| Compound | Space group | System | Functional | Remark | Result |
|---|---|---|---|---|---|
| amorphous La$_{2}$O$_{3}$ with one added Co atom | - | for q = +2, averaged over cells with only the lowest-energy site of each counted | r2SCAN | a learned potential made the glass | Q$_{B}$(Co) 1.10 e; net spin magnetization 3 μ_B |
| amorphous Nb$_{2}$O$_{5}$ with one added Co atom | - | for q = +3, averaged over cells with only the lowest-energy site of each counted | r2SCAN | a learned potential made the glass | Q$_{B}$(Co) 1.60 e; net spin magnetization 2 μ_B |
| rhodium aluminide (RhAl) | #221 | vacancy-mediated cobalt diffusion, on the Rh sublattice, in a pair with one Rh vacancy | r2SCAN | - | Bader charge on Co at the saddle point -1.44 e; Co magnetic moment at the saddle point 1.12 μ_B; relaxation volume at the saddle point -0.2 Å3; nearest cobalt-aluminum distance at the transition state 2.53 Å; nearest cobalt-rhodium distance at the transition state 2.96 Å |
| titanium monosilicide (TiSi) | #62 | cobalt hopping between interstitial positions, lattice constants b < c < a | r2SCAN | - | Bader charge on Co at the saddle point -1.20 e; Co magnetic moment at the saddle point 0 μ_B; relaxation volume at the saddle point 15.2 Å3; nearest cobalt-titanium distance at the transition state 2.01 Å; nearest cobalt-silicon distance at the transition state 2.14 Å |
| bare W(110) | - | Co atom (in C5H5Co; bonded to 5 C, and to 4 W of the surface) of the adsorbed product of the step CoCp2 → Co(C5H5)* + C5H5*, coverage 0.88 per nm² | r²SCAN on r²SCAN+rVV10 geometries | the product may have lower forms | Q$_{Bader}$ of Co (ground state) -0.18 e; Bader charge on Co in the core-hole state, including the charge of the hole -0.17 e; Bader electrons gained by the adsorbate upon core-hole creation (overestimates the charge transfer) 0.95 |
| bare Co(0001) | - | surface Co atom (bonded to 9 Co, and to C of the adsorbate; level with the adsorbate-free surface's top heavy atom; one of 8 alike) beside the adsorbed product of the step AlMe* → Al* + Me* (earlier: AlMe3 monomer dissociates at its bond to Me, then the fragment gives Me to the face), coverage 1.19 per nm² | r²SCAN on r²SCAN+rVV10 geometries | the product may have lower forms | Q$_{Bader}$ of Co (ground state) 0.11 e; Bader charge on Co in the core-hole state, including the charge of the hole -0.01 e; spin magnetic moment localised on the cobalt site in the ground state (GS) 1.83 μ_B; local spin moment of Co in the presence of the core hole 0.48 μ_B |
| bare TiSi$_{2}$ (001) substrate (C54 phase) | - | Co atom (bonded to 5 C, and to Si of the surface; one of 2 alike) of intact adsorbed dicobalt hexacarbonyl tert-butylacetylene, at a coverage of 0.64/nm² | r²SCAN on r²SCAN+rVV10 geometries | the thin slab distorts; the surface is metastable, as it has a lower form; partly dissociated, with a bond stretched by over 18% | Q$_{Bader}$ of Co (ground state) 0.53 e; Bader charge on Co in the core-hole state, including the charge of the hole 0.37 e; Bader electrons gained by the adsorbate upon core-hole creation (overestimates the charge transfer) 0.98; spread of initial-state Co 2p3/2 binding-energy shifts over like sites (maximum minus minimum) 0.14 eV |
| trinickel silicide (Ni$_{3}$Si) | #221 | Co$_{\mathrm{i}}$ defect | r2SCAN | - | net Bader charge of cobalt -0.59 e; magnetic moment on the Co atom 1.31 μ_B; V$_{rel}$ 19.2 Å3; minimum Co-Ni distance 2.02 Å; minimum Co-Si distance 2.16 Å |